Relaxed structures from a DFT study of an In vacancy near the interface of Al2O3 on As-terminated In0.5Ga0.5As(001)

They can include metastable forms and reference structures, such as a clean host or a free molecule. Learned potentials proposed many of the starting structures, and made any amorphous part.

A periodic cell (Al58As56Ga24H4In23O81, net moment 1 μB), relaxed in r2SCAN:
246
Lattice="11.849 0 0 0 11.7451 0 -0.5169 -0.4714 31.2563" pbc="T T T"
As 4.13 4.617 0.172
As 1.011 0.794 0.302
As 8.06 2.016 0.283
As 8.232 7.818 0.278
As 10.668 4.848 0.428
H 5.195 5.691 0.36
As 0.641 6.58 0.553
As 3.559 9.641 0.776
As 9.902 9.655 0.799
Ga 3.061 0.177 1.31
In 11.792 2.792 1.634
In 5.868 2.993 1.639
In 5.879 8.687 1.55
Ga 8.652 11.632 1.731
Ga 2.584 5.665 1.811
Ga 9.106 6.045 1.88
In 0.516 8.913 2.233
As 4.232 1.433 3.06
As 7.474 4.47 3.106
As 4.184 7.141 3.053
As 10.125 1.346 3.237
As 7.285 10.175 3.218
As 1.391 4.17 3.322
As 10.316 7.462 3.427
Ga 2.58 8.612 4.356
As 11.624 11.543 4.52
Ga 2.788 2.748 4.648
Ga 8.678 2.857 4.621
In 5.706 5.728 4.631
Ga 8.729 8.764 4.698
In 5.659 11.612 4.651
In 11.654 5.709 4.777
As 1.249 1.232 6.018
As 3.971 10.094 5.961
As 7.281 1.385 6.067
As 4.136 4.216 6.137
As 1.47 7.191 6.122
As 7.284 7.28 6.103
As 10.124 10.336 6.109
As 9.98 4.28 6.162
In 5.634 8.739 7.527
In 11.697 8.692 7.533
Ga 2.694 11.523 7.515
Ga 8.669 -0.013 7.567
In 5.728 2.796 7.634
In 11.604 2.792 7.564
Ga 2.77 5.717 7.582
Ga 8.618 5.798 7.582
As 4.066 1.288 9.001
As 1.383 4.254 9.018
As 4.119 7.199 9.028
As 10.026 7.262 9.008
As 7.311 10.193 8.978
As 10.037 1.357 9.075
As 7.296 4.317 9.079
As 1.386 10.133 9.082
In 5.723 -0.123 10.51
In 11.634 -0.126 10.535
Ga 2.744 2.79 10.485
Ga 8.687 2.849 10.508
In 11.597 5.729 10.473
Ga 2.756 8.624 10.513
Ga 8.659 8.733 10.494
In 5.672 5.761 10.559
As 4.171 10.068 11.945
As 1.365 1.39 11.972
As 7.323 1.41 11.971
As 4.093 4.236 12.012
As 10.058 4.24 12.008
As 1.34 7.17 11.961
As 7.291 7.248 11.971
As 10.04 10.169 12.006
Ga 2.782 -0.149 13.275
Ga 8.725 -0.01 13.442
Ga 2.648 5.67 13.447
Ga 8.64 5.73 13.375
In 5.767 2.847 13.526
In -0.215 8.657 13.472
In -0.191 2.813 13.572
In 5.735 8.661 13.562
As 4.121 1.251 14.773
As 1.411 10.253 14.779
As 3.992 7.12 14.89
As 9.951 7.145 14.853
As 7.393 10.284 14.87
As 7.301 4.426 15.025
As 10.1 1.35 15.106
As 1.368 4.257 15.119
Ga 2.837 8.863 16.237
Ga 8.763 8.788 16.291
In 5.608 -0.196 16.362
Ga 2.768 2.532 16.396
Ga 8.677 2.933 16.446
In 5.501 5.734 16.548
In 11.506 5.791 16.472
In -0.105 -0.223 16.58
As 0.74 7.986 17.475
As 6.573 7.975 17.505
H 8.415 0.331 17.729
As 4.545 3.535 17.734
As 2.099 0.59 17.769
As 7.307 1.369 17.766
As 4.648 9.597 17.843
As 10.625 9.477 17.896
As 9.982 4.511 18.246
H 1.068 7.703 18.928
Al 3.011 3.961 19.442
O 9.612 -0.232 19.75
O 1.41 4.674 19.763
O 6.88 5.906 19.829
Al -0.166 3.759 19.868
Al 6.919 7.852 19.908
O -0.001 1.972 19.975
Al 8.636 5.716 19.982
Al 1.573 1.063 20.077
Al 7.467 1.752 20.199
O 6.943 9.626 20.188
O 4.53 0.353 20.324
O 8.779 7.494 20.406
Al 10.406 1.061 20.512
O 9.134 2.342 20.535
Al 8.342 10.674 20.523
O 2.754 2.497 20.631
O 3.827 5.168 20.566
O 6.095 2.797 20.721
Al 5.642 10.833 20.654
Al 4.497 1.963 20.781
Al 5.479 5.756 20.885
O 7.14 0.175 20.968
Al 2.138 5.848 21.054
O 5.461 7.524 21.098
O 1.153 -0.113 21.285
O 2.647 7.524 21.43
O 11.146 3.881 21.596
O 8.739 4.966 21.614
O 0.397 6.401 21.615
Al 9.854 8.248 21.67
O -0.294 8.901 21.857
O 9.137 9.876 21.889
Al 9.339 3.333 22.031
Al 4.156 8.321 22.036
O 4.75 10.041 22.039
O 10.508 0.745 22.292
O 6.24 5.136 22.415
Al 1.094 7.862 22.408
Al 0.669 10.412 22.381
O 4.41 2.657 22.511
Al 6.18 3.334 22.476
O 1.993 4.767 22.514
Al 0.189 4.996 22.639
O 7.799 2.56 22.665
Al 2.719 3.208 22.781
Al 7.924 5.905 22.936
O 9.293 7.166 22.998
O 1.948 9.406 23.055
Al 9.748 10.853 23.23
O 1.248 2.418 23.329
Al 11.418 1.844 23.36
Al 4.804 10.977 23.604
O 10.112 3.008 23.689
O 4.119 7.719 23.743
O 5.899 0.748 23.759
O 11.425 10.734 23.831
O 8.484 0.024 24.028
Al 7.481 1.482 24.033
O 3.545 0.51 24.146
O 1.25 7.305 24.108
O 7.101 7.07 24.246
O 6.114 3.154 24.327
O -0.393 5.174 24.327
O 8.316 4.855 24.397
O 6.149 10.011 24.394
Al 4.647 1.937 24.461
O 9.074 9.437 24.542
O 3.234 3.294 24.638
Al 8.828 7.714 24.64
Al 2.593 8.565 24.593
Al 5.409 7.186 24.816
Al 9.967 4.305 24.919
O 3.78 9.964 24.876
O -0.028 1.391 25.038
Al 7.735 10.446 24.983
Al 6.691 4.615 25.134
Al 1.531 2.379 25.235
O 5.133 5.478 25.294
Al 0.831 6.082 25.333
Al -0.123 -0.301 25.419
Al 3.031 -0.308 25.701
O 7.902 1.659 25.829
Al 3.616 4.611 25.827
O 2.49 5.893 25.954
O 9.596 6.945 25.964
Al 5.34 9.846 26.014
O 1.364 10.731 25.971
O 2.47 1.293 26.307
O 4.957 1.957 26.287
O 0.984 3.678 26.255
O 5.338 8.091 26.354
O 2.256 8.428 26.361
O 10.318 0.016 26.494
O 9.869 3.449 26.459
Al 9.539 1.655 26.612
O 7.129 10.246 26.619
Al 6.569 2.316 26.807
O 6.837 4.08 26.781
O 0.315 6.707 26.908
O 4.429 11.095 26.911
Al 10.599 7.524 27.268
O 11.165 9.227 27.279
Al 1.152 9.534 27.376
O 3.523 3.838 27.462
Al 2.144 6.956 27.509
Al 3.514 2.021 27.562
Al 1.104 3.653 27.994
Al 10.621 10.79 28
Al 5.203 7.613 28.091
Al 9.701 3.697 28.315
O 3.842 6.507 28.273
Al 7.712 9.991 28.284
O 9.384 1.919 28.38
Al 6.775 4.86 28.37
O 8.463 8.446 28.354
O 0.446 11.118 28.415
O 6.902 1.996 28.474
O 6.602 6.594 28.465
O 1.852 2.121 28.631
O 11.36 4.078 28.71
O 1.69 5.281 28.713
O 1.779 8.428 28.713
O 9.058 11.097 28.742
Al 4.756 11.197 28.679
O 8.481 4.908 28.778
O 4.462 1.321 28.935
O 10.372 6.727 28.858
O 4.677 9.136 28.856
Al 3.631 4.866 28.984
O 6.551 11.135 29.036
Al 8.482 6.861 29.134
Al 8.013 0.782 29.234
O 5.443 4.092 29.218
O 2.955 11.032 29.179
Al 1.541 0.458 29.349
Al -0.079 5.691 29.436
Al 3.032 9.285 29.646
Al 5.67 2.357 29.74
H 9.651 9.549 30.609

A periodic cell (Al58As56Ga24H4In23O81, charge +1), relaxed in r2SCAN:
246
Lattice="11.849 0 0 0 11.7451 0 -0.5169 -0.4714 31.2563" pbc="T T T"
As 0.856 0.757 0.181
As 4.143 4.758 0.23
As 7.989 2.026 0.256
As 8.043 7.701 0.276
As 10.632 4.827 0.443
H 5.24 5.796 0.41
As 0.636 6.509 0.499
As 9.532 9.649 0.646
As 3.361 9.435 0.719
In 11.78 2.727 1.58
In 5.798 2.999 1.628
In 5.706 8.722 1.59
Ga 2.555 11.583 1.61
Ga 8.468 11.681 1.727
Ga 2.597 5.761 1.902
Ga 8.977 5.934 1.88
In 11.639 8.62 1.903
As 4.178 1.335 2.957
As 10.082 1.252 3.138
As 7.428 4.404 3.156
As 4.113 7.244 3.238
As 7.184 10.171 3.226
As 1.37 4.14 3.298
As 1.223 10.281 3.356
As 10.13 7.253 3.536
Ga 3.211 3.091 4.352
Ga 8.771 2.821 4.643
In 5.631 -0.063 4.697
In 5.758 5.792 4.687
Ga 8.632 8.746 4.72
Ga 2.733 8.756 4.735
As 11.55 0.009 4.751
In 11.682 5.624 4.875
As 7.344 1.365 6.077
As 10.095 10.241 6.06
As 4.228 4.247 6.197
As 1.448 7.207 6.168
As 7.321 7.254 6.197
As 3.958 10.338 6.202
As 10.23 3.994 6.272
In 0.336 2.205 7.46
Ga 8.739 -0.046 7.586
Ga 2.769 5.717 7.622
Ga 8.765 5.665 7.586
In 11.697 8.721 7.605
In 5.654 8.782 7.615
Ga 2.51 0.108 7.701
In 5.802 2.745 7.673
As 10.159 1.358 9.008
As 1.404 4.183 8.975
As 4.141 7.189 9.042
As 10.062 7.22 9.025
As 7.37 10.19 9.018
As 4.15 1.335 9.124
As 7.356 4.296 9.087
As 1.403 10.156 9.135
Ga 8.779 2.822 10.482
Ga 2.808 2.862 10.539
In 11.647 5.671 10.46
Ga 2.78 8.614 10.543
Ga 8.695 8.701 10.528
In 5.793 -0.138 10.582
In 11.615 -0.142 10.589
In 5.718 5.751 10.566
As 1.4 1.396 11.963
As 7.407 1.411 11.981
As 10.103 4.218 12.014
As 1.368 7.137 11.959
As 7.319 7.234 11.99
As 4.199 10.055 11.963
As 4.152 4.263 12.062
As 10.058 10.135 12.051
Ga 2.802 -0.145 13.278
Ga 8.675 5.71 13.385
Ga 8.761 -0.022 13.477
In 5.822 2.834 13.539
Ga 2.681 5.676 13.479
In -0.175 8.627 13.488
In -0.148 2.792 13.586
In 5.76 8.647 13.589
As 4.152 1.247 14.769
As 1.438 10.245 14.782
As 4.014 7.122 14.918
As 9.978 7.132 14.863
As 7.413 10.277 14.886
As 7.332 4.421 15.037
As 10.135 1.344 15.124
As 1.396 4.253 15.131
Ga 8.789 8.78 16.302
Ga 2.856 8.865 16.258
In 5.623 -0.201 16.368
Ga 2.793 2.524 16.395
Ga 8.707 2.93 16.457
In 11.53 5.782 16.485
In -0.078 -0.235 16.59
In 5.524 5.722 16.565
As 0.763 7.978 17.484
As 6.59 7.972 17.505
H 8.424 0.328 17.729
As 4.559 3.521 17.747
As 2.127 0.585 17.771
As 7.319 1.368 17.755
As 10.648 9.469 17.907
As 4.669 9.599 17.857
As 9.986 4.508 18.242
H 1.095 7.699 18.937
Al 3.005 3.958 19.436
O 9.603 -0.245 19.738
O 1.402 4.668 19.753
O 6.873 5.897 19.825
Al -0.17 3.749 19.86
Al 6.914 7.845 19.905
O -0.007 1.961 19.959
Al 8.63 5.711 19.971
Al 1.57 1.057 20.071
Al 7.456 1.748 20.184
O 6.933 9.617 20.185
O 4.512 0.354 20.317
O 8.771 7.486 20.399
Al 10.396 1.052 20.492
O 9.125 2.335 20.519
Al 8.327 10.669 20.512
O 3.816 5.164 20.563
Al 5.622 10.824 20.624
O 2.74 2.502 20.65
O 6.089 2.798 20.71
Al 4.492 1.966 20.767
O 7.123 0.171 20.947
Al 5.47 5.749 20.877
Al 2.125 5.843 21.045
O 5.45 7.517 21.089
O 1.143 -0.117 21.277
O 2.631 7.518 21.421
O 11.142 3.863 21.59
O 8.736 4.961 21.603
O 0.38 6.393 21.606
Al 9.842 8.245 21.659
O -0.308 8.896 21.847
O 9.123 9.871 21.879
Al 9.33 3.325 22.012
Al 4.142 8.317 22.018
O 4.732 10.037 22.019
O 10.494 0.742 22.275
O 6.234 5.133 22.41
Al 1.076 7.854 22.399
Al 0.655 10.405 22.365
O 4.407 2.653 22.506
Al 6.173 3.332 22.463
O 1.979 4.761 22.505
O 7.789 2.556 22.649
Al 0.177 4.99 22.629
Al 2.704 3.194 22.738
Al 7.918 5.901 22.919
O 9.28 7.164 22.99
O 1.931 9.399 23.043
Al 9.738 10.858 23.208
Al 11.406 1.844 23.336
O 1.238 2.409 23.314
Al 4.791 10.976 23.58
O 10.095 3 23.674
O 4.102 7.72 23.73
O 5.889 0.743 23.75
O 11.412 10.736 23.814
O 8.473 0.02 24.011
Al 7.473 1.475 24.01
O 3.531 0.512 24.125
O 1.228 7.298 24.104
O 7.086 7.062 24.241
O 6.106 3.153 24.319
O 11.441 5.168 24.322
Al 4.632 1.939 24.433
O 8.307 4.856 24.386
O 6.132 10.003 24.375
O 9.06 9.435 24.537
O 3.217 3.293 24.623
Al 8.808 7.714 24.627
Al 2.579 8.567 24.568
Al 5.393 7.191 24.801
Al 9.951 4.296 24.895
O 3.765 9.967 24.859
O -0.052 1.404 25.027
Al 7.717 10.443 24.96
Al 6.674 4.628 25.109
Al 1.52 2.386 25.213
O 5.113 5.483 25.28
Al 0.816 6.072 25.33
Al -0.135 -0.291 25.394
Al 3.014 -0.304 25.677
O 7.901 1.658 25.806
Al 3.602 4.611 25.807
O 1.348 10.732 25.941
O 2.475 5.894 25.953
O 9.568 6.958 25.966
Al 5.317 9.85 25.993
O 0.976 3.681 26.247
O 2.449 1.294 26.293
O 4.941 1.95 26.267
O 5.321 8.096 26.342
O 2.233 8.431 26.334
O 9.857 3.454 26.444
O 10.313 0.017 26.482
Al 9.54 1.656 26.581
O 7.108 10.261 26.6
Al 6.558 2.317 26.76
O 6.815 4.081 26.758
O 0.298 6.683 26.931
O 4.398 11.088 26.905
Al 10.587 7.531 27.247
O 11.144 9.228 27.277
Al 1.135 9.543 27.346
Al 3.506 2.027 27.532
O 3.522 3.847 27.452
Al 2.152 6.977 27.48
Al 1.091 3.643 27.983
Al 10.622 10.805 27.987
Al 5.196 7.618 28.075
Al 9.684 3.698 28.284
O 3.828 6.519 28.266
Al 7.681 10.011 28.263
O 9.382 1.917 28.359
O 6.901 2.011 28.435
Al 6.747 4.831 28.351
O 6.578 6.565 28.436
O 8.376 8.453 28.399
O 0.462 11.115 28.379
O 1.852 2.128 28.624
O 11.339 4.096 28.691
O 1.683 5.267 28.719
O 1.765 8.434 28.68
O 9.05 11.096 28.729
Al 4.739 11.199 28.666
O 8.455 4.893 28.773
O 10.326 6.747 28.843
O 4.448 1.327 28.911
O 4.675 9.137 28.855
Al 3.61 4.879 28.975
O 6.539 11.162 29.024
Al 8.42 6.84 29.096
Al 8.016 0.797 29.193
O 5.419 4.081 29.233
O 2.964 11.038 29.221
Al 1.543 0.46 29.335
Al -0.086 5.729 29.327
Al 3.02 9.278 29.63
Al 5.669 2.34 29.693
H 9.426 9.398 30.473

A periodic cell (Al58As56Ga24H4In23O81, charge +1), relaxed in r2SCAN:
246
Lattice="11.849 0 0 0 11.7451 0 -0.5169 -0.4714 31.2563" pbc="T T T"
As 0.931 0.757 0.205
As 4.192 4.735 0.223
As 8.086 2.03 0.297
As 8.121 7.751 0.284
As 10.688 4.883 0.435
H 5.301 5.761 0.402
As 0.711 6.555 0.514
As 3.555 9.478 0.74
As 9.625 9.686 0.662
In 0.033 2.791 1.539
In 5.817 2.948 1.639
Ga 2.704 11.611 1.576
In 5.886 8.784 1.708
Ga 8.614 11.707 1.843
Ga 2.672 5.759 1.897
Ga 9.023 5.971 1.886
In 11.709 8.648 1.937
As 4.213 1.321 2.993
As 7.463 4.382 3.122
As 10.294 1.326 3.2
As 4.191 7.232 3.212
As 1.492 4.13 3.261
As 1.384 10.303 3.315
As 7.483 10.123 3.409
As 10.178 7.283 3.548
Ga 2.917 2.73 4.598
Ga 8.807 2.82 4.615
In 5.702 11.594 4.612
In -0.071 5.623 4.734
In 5.759 5.716 4.662
Ga 2.763 8.67 4.697
As 11.614 11.543 4.784
Ga 9.028 8.742 5.153
As 1.383 1.269 5.962
As 7.313 1.375 6.043
As 4.146 4.235 6.129
As 4.112 10.165 6.125
As 10.033 4.285 6.163
As 7.313 7.222 6.162
As 1.36 7.257 6.161
In 11.194 8.803 7.154
In 11.647 2.755 7.514
In 5.698 2.78 7.637
Ga 2.73 5.74 7.566
Ga 8.613 5.748 7.646
In 5.68 8.666 7.592
Ga 2.649 11.528 7.573
Ga 8.403 0.148 7.83
As 1.159 10.036 8.856
As 4.05 1.277 9.022
As 1.374 4.243 8.997
As 4.082 7.175 9.032
As 10.014 7.256 9.009
As 10.071 1.351 9.076
As 7.271 4.269 9.094
As 7.283 10.145 9.066
Ga 2.617 8.614 10.404
Ga 2.732 2.792 10.49
Ga 8.667 2.833 10.53
In 11.587 5.719 10.453
In 11.644 11.542 10.509
In 5.662 -0.131 10.573
In 5.642 5.735 10.566
Ga 8.682 8.684 10.552
As 1.333 1.368 11.937
As 1.308 7.159 11.944
As 4.06 10.024 11.887
As 7.31 1.388 11.979
As 4.073 4.22 12.022
As 10.046 4.233 11.995
As 7.253 7.226 11.977
As 10.035 10.159 12.023
Ga 2.743 -0.163 13.259
Ga 2.624 5.665 13.44
Ga 8.612 5.707 13.376
Ga 8.706 -0.029 13.457
In 5.75 2.83 13.538
In 5.665 8.647 13.534
In 11.616 8.635 13.482
In -0.215 2.787 13.557
As 4.095 1.227 14.755
As 9.924 7.124 14.844
As 1.385 10.242 14.774
As 7.342 10.265 14.843
As 3.956 7.109 14.887
As 7.284 4.41 15.025
As 10.081 1.336 15.104
As 1.342 4.241 15.096
Ga 2.811 8.858 16.237
Ga 8.717 8.769 16.267
In 5.578 -0.21 16.361
Ga 2.749 2.52 16.381
Ga 8.663 2.919 16.451
In 5.479 5.727 16.54
In 11.486 5.775 16.462
In -0.127 -0.236 16.582
As 0.708 7.976 17.461
As 6.548 7.964 17.498
H 8.396 0.309 17.719
As 4.532 3.526 17.708
As 2.087 0.575 17.753
As 7.291 1.351 17.76
As 4.622 9.583 17.838
As 10.582 9.462 17.87
As 9.979 4.497 18.242
H 1.026 7.693 18.916
Al 3.018 3.959 19.433
O 9.624 -0.229 19.736
O 1.417 4.676 19.758
O 6.885 5.906 19.821
Al -0.156 3.76 19.863
Al 6.924 7.852 19.9
O 0.009 1.974 19.964
Al 8.64 5.716 19.974
Al 1.582 1.063 20.064
Al 7.471 1.749 20.193
O 6.95 9.63 20.17
O 4.547 0.35 20.314
O 8.784 7.494 20.398
Al 10.414 1.066 20.499
O 9.138 2.345 20.523
Al 8.356 10.673 20.507
O 2.767 2.491 20.604
O 3.836 5.166 20.556
O 6.098 2.794 20.714
Al 5.66 10.836 20.658
Al 4.501 1.957 20.78
Al 5.486 5.758 20.879
O 7.157 0.173 20.969
Al 2.147 5.847 21.048
O 5.469 7.527 21.091
O 1.167 -0.11 21.276
O 2.655 7.522 21.427
O 11.158 3.877 21.593
O 8.75 4.968 21.606
O 0.405 6.4 21.613
Al 9.866 8.249 21.659
O -0.282 8.902 21.849
O 9.149 9.877 21.876
Al 9.348 3.333 22.019
Al 4.163 8.324 22.028
O 4.764 10.043 22.037
O 10.518 0.755 22.28
O 6.249 5.138 22.409
Al 1.102 7.861 22.406
Al 0.683 10.412 22.367
O 4.414 2.658 22.508
Al 6.188 3.337 22.467
O 2.003 4.769 22.512
Al 0.198 4.998 22.636
O 7.808 2.566 22.656
Al 2.733 3.219 22.8
Al 7.936 5.909 22.926
O 9.31 7.167 22.99
O 1.96 9.407 23.047
Al 9.761 10.863 23.211
Al 11.429 1.851 23.35
O 1.263 2.421 23.336
Al 4.819 10.981 23.6
O 10.119 3.011 23.681
O 4.129 7.725 23.738
O 5.915 0.752 23.757
O 11.438 10.745 23.815
O 8.502 0.031 24.02
Al 7.498 1.485 24.022
O 3.561 0.518 24.143
O 1.256 7.308 24.112
O 7.116 7.078 24.233
O 6.124 3.158 24.321
O -0.379 5.174 24.331
O 8.328 4.863 24.395
O 6.164 10.016 24.39
Al 4.665 1.94 24.458
O 9.089 9.444 24.533
O 3.251 3.303 24.645
Al 8.84 7.722 24.626
Al 2.606 8.574 24.581
Al 5.425 7.195 24.803
Al 9.976 4.306 24.905
O 3.796 9.97 24.872
O -0.03 1.405 25.04
Al 7.751 10.454 24.974
Al 6.702 4.619 25.126
Al 1.538 2.384 25.24
O 5.15 5.489 25.293
Al 0.845 6.083 25.338
Al -0.11 -0.295 25.403
Al 3.045 -0.3 25.693
O 7.926 1.662 25.822
Al 3.637 4.622 25.829
O 1.379 10.736 25.948
O 2.505 5.901 25.96
O 9.604 6.967 25.964
Al 5.353 9.854 26.009
O 2.483 1.3 26.309
O 4.978 1.958 26.288
O 1.004 3.685 26.265
O 5.36 8.097 26.344
O 2.267 8.436 26.349
O 10.338 0.016 26.49
O 9.887 3.458 26.451
Al 9.57 1.659 26.594
O 7.145 10.265 26.613
Al 6.593 2.312 26.8
O 6.849 4.077 26.774
O 0.331 6.695 26.934
O 4.439 11.101 26.91
Al 10.618 7.539 27.253
O 11.182 9.234 27.286
Al 1.173 9.55 27.365
O 3.555 3.854 27.468
Al 2.181 6.98 27.497
Al 3.538 2.034 27.554
Al 1.128 3.655 28.001
Al 10.657 10.809 27.998
Al 5.238 7.62 28.077
Al 9.722 3.703 28.295
O 3.867 6.523 28.271
Al 7.721 10.017 28.276
O 9.42 1.922 28.369
Al 6.789 4.839 28.364
O 6.62 6.573 28.448
O 8.424 8.459 28.394
O 0.497 11.123 28.385
O 6.942 2.017 28.476
O 1.89 2.135 28.638
O -0.473 4.102 28.706
O 1.716 5.282 28.73
O 1.81 8.442 28.7
O 9.089 11.1 28.743
Al 4.781 11.207 28.674
O 8.496 4.901 28.78
O 10.364 6.755 28.85
O 4.726 9.147 28.84
O 4.489 1.334 28.93
Al 3.649 4.887 28.989
O 6.579 11.169 29.038
Al 8.466 6.853 29.108
Al 8.058 0.796 29.228
O 5.462 4.088 29.24
O 3.001 11.038 29.215
Al 1.581 0.462 29.345
Al -0.06 5.735 29.358
Al 3.081 9.28 29.637
Al 5.7 2.353 29.726
H 9.527 9.436 30.491

A periodic cell (Al58As56Ga24H4In23O81, charge +1), relaxed in r2SCAN:
246
Lattice="11.849 0 0 0 11.7451 0 -0.5169 -0.4714 31.2563" pbc="T T T"
As 4.131 4.444 0.088
As 0.97 0.79 0.227
As 10.674 4.821 0.323
H 5.176 5.527 0.322
As 8.141 7.622 0.253
As 0.752 6.373 0.404
As 8.023 1.5 0.527
As 9.714 9.467 0.616
As 3.781 9.826 0.827
In -0.02 2.789 1.522
Ga 2.834 0.267 1.607
In 5.942 2.874 1.7
In 5.893 8.443 1.705
Ga 2.597 5.452 1.899
Ga 9.123 5.925 1.873
In -0.007 8.45 1.863
Ga 8.547 11.203 1.876
As 9.641 1.56 2.515
As 2.048 9.853 2.657
As 4.271 1.46 3.148
As 7.468 4.479 3.079
As 4.229 6.904 3.095
As 1.401 3.976 3.368
As 7.242 9.911 3.39
As 10.237 7.278 3.529
Ga 8.643 2.833 4.528
Ga 2.991 8.488 4.576
In 5.713 11.594 4.69
In 5.81 5.647 4.753
In 11.763 5.604 4.812
Ga 2.825 2.633 4.875
Ga 8.835 8.738 4.957
As 1.329 0.945 5.82
As 10.342 10.413 5.85
As 7.402 1.313 6.045
As 10.096 4.095 6.115
As 1.516 7.198 6.101
As 4.168 10.049 6.101
As 4.214 4.184 6.186
As 7.393 7.154 6.181
In -0.015 2.54 7.43
In 11.656 8.784 7.453
Ga 8.876 11.538 7.467
Ga 2.724 11.573 7.514
In 5.826 2.708 7.643
Ga 8.757 5.647 7.599
Ga 2.836 5.702 7.593
In 5.792 8.649 7.641
As 1.433 4.179 8.947
As 4.177 1.216 9.025
As 10.133 1.282 8.997
As 10.145 7.19 8.966
As 1.461 10.075 9.042
As 7.44 10.162 8.996
As 7.389 4.227 9.083
As 4.186 7.143 9.055
Ga 2.825 2.756 10.449
In -0.163 5.655 10.447
Ga 8.798 2.752 10.479
Ga 2.807 8.589 10.512
Ga 8.76 8.654 10.474
In -0.142 11.562 10.497
In 5.824 11.558 10.535
In 5.753 5.684 10.557
As 1.431 1.35 11.935
As 4.231 10.021 11.947
As 7.415 1.359 11.973
As 4.155 4.183 12.007
As 10.13 4.183 11.987
As 1.406 7.111 11.951
As 7.363 7.196 11.951
As 10.123 10.113 11.988
Ga 2.837 -0.181 13.26
Ga 8.802 -0.07 13.434
Ga 2.712 5.623 13.447
Ga 8.704 5.678 13.357
In 5.83 2.792 13.514
In -0.147 8.606 13.461
In -0.123 2.761 13.553
In 5.796 8.6 13.551
As 4.163 1.22 14.772
As 10.004 7.105 14.84
As 1.464 10.221 14.77
As 4.049 7.073 14.897
As 7.451 10.234 14.855
As 7.343 4.392 15.011
As 10.16 1.311 15.098
As 1.417 4.212 15.12
Ga 2.881 8.826 16.228
In 5.656 -0.244 16.329
Ga 8.818 8.748 16.286
Ga 2.798 2.485 16.404
Ga 8.719 2.9 16.419
In 11.547 5.754 16.466
In 5.558 5.694 16.564
In -0.059 11.482 16.577
As 0.785 7.95 17.47
As 6.611 7.957 17.506
H 8.438 0.311 17.728
As 7.33 1.348 17.731
As 2.127 0.562 17.799
As 4.548 3.498 17.784
As 4.681 9.58 17.837
As 10.67 9.44 17.899
As 9.97 4.523 18.243
H 1.121 7.669 18.923
Al 2.981 4 19.435
O 9.593 -0.239 19.749
O 1.379 4.698 19.764
O 6.866 5.923 19.85
Al -0.192 3.767 19.86
Al 6.903 7.867 19.912
O -0.022 1.976 19.97
Al 8.626 5.739 19.985
Al 1.55 1.064 20.088
Al 7.448 1.76 20.151
O 6.914 9.639 20.198
O 4.499 0.39 20.32
O 8.757 7.518 20.423
Al 10.377 1.069 20.493
O 9.105 2.351 20.526
Al 8.308 10.691 20.524
O 3.796 5.201 20.568
Al 5.603 10.853 20.622
Al 4.498 2.02 20.709
O 2.716 2.54 20.682
O 6.111 2.831 20.697
O 7.105 0.198 20.945
Al 5.456 5.777 20.89
Al 2.103 5.884 21.052
O 5.435 7.543 21.105
O 1.123 -0.091 21.317
O 2.61 7.555 21.457
O 11.126 3.875 21.597
O 8.729 4.991 21.625
O 0.359 6.428 21.616
Al 9.818 8.287 21.683
O -0.335 8.925 21.888
O 9.094 9.915 21.913
Al 9.304 3.342 22.016
Al 4.132 8.343 22.034
O 4.711 10.068 22.028
O 10.468 0.767 22.281
O 6.22 5.159 22.425
Al 1.048 7.874 22.439
Al 0.62 10.432 22.401
O 4.416 2.683 22.481
Al 6.168 3.355 22.453
O 1.96 4.788 22.503
Al 2.695 3.205 22.641
Al 0.156 5.017 22.624
O 7.776 2.583 22.684
Al 7.901 5.938 22.934
O 9.262 7.206 23.014
O 1.883 9.423 23.096
Al 9.701 10.926 23.231
Al 11.396 1.881 23.316
O 1.234 2.445 23.279
Al 4.77 11.014 23.583
O 10.073 3.017 23.676
O 5.869 0.769 23.791
O 4.09 7.758 23.756
O 11.374 10.787 23.849
O 8.46 0.101 24.076
O 3.511 0.555 24.122
Al 7.426 1.544 24.077
O 1.221 7.287 24.138
O 7.071 7.117 24.248
O 6.095 3.169 24.325
O 11.401 5.199 24.311
Al 4.618 1.981 24.441
O 8.287 4.892 24.408
O 6.107 10.043 24.395
O 3.222 3.338 24.599
Al 8.776 7.775 24.636
Al 2.556 8.582 24.591
O 9.018 9.498 24.569
Al 5.389 7.237 24.821
Al 9.931 4.308 24.882
O 3.733 10.013 24.873
O -0.046 1.473 25.014
Al 7.681 10.511 24.992
Al 1.518 2.465 25.149
Al 6.667 4.625 25.127
O 5.132 5.52 25.307
Al 0.828 6.005 25.349
Al -0.158 -0.21 25.411
Al 2.975 -0.251 25.665
Al 3.599 4.661 25.771
O 7.816 1.665 25.927
O 2.516 5.98 25.959
O 9.524 7.034 25.993
Al 5.274 9.914 26
O 1.316 10.811 25.98
O 0.984 3.829 26.149
O 2.418 1.369 26.247
O 4.931 2.004 26.31
O 9.831 3.475 26.441
O 5.284 8.164 26.357
O 2.2 8.511 26.365
O 10.304 0.104 26.519
Al 9.472 1.701 26.632
O 7.053 10.347 26.636
O 6.823 4.093 26.783
Al 6.516 2.344 26.933
O 0.298 6.704 26.935
O 4.347 11.145 26.926
Al 10.604 7.589 27.215
O 11.126 9.291 27.279
O 3.453 3.896 27.418
Al 1.108 9.621 27.373
Al 3.45 2.081 27.492
Al 2.147 7.051 27.469
Al 1.096 3.724 27.906
Al 10.582 10.857 28.005
Al 5.183 7.709 28.089
Al 9.664 3.788 28.279
Al 6.75 4.955 28.309
O 3.806 6.625 28.285
Al 7.64 10.134 28.297
O 9.286 2.023 28.402
O 6.591 6.684 28.392
O 0.418 11.166 28.418
O 8.342 8.588 28.465
O 1.78 2.18 28.56
O 11.34 4.18 28.594
O 6.803 2.174 28.697
O 8.453 5.004 28.737
O 1.692 5.333 28.671
O 1.729 8.493 28.721
Al 4.692 11.281 28.683
O 10.326 6.844 28.824
O 9.018 11.21 28.755
O 4.359 1.412 28.904
Al 3.572 4.967 28.91
O 4.651 9.211 28.914
O 5.349 4.299 29.127
Al 8.427 6.941 29.063
O 6.497 11.3 29.059
Al -0.082 5.804 29.243
O 2.927 11.085 29.249
Al 1.51 0.532 29.33
Al 7.996 0.912 29.296
Al 5.372 2.603 29.729
Al 2.978 9.327 29.66
H 9.396 9.452 30.455
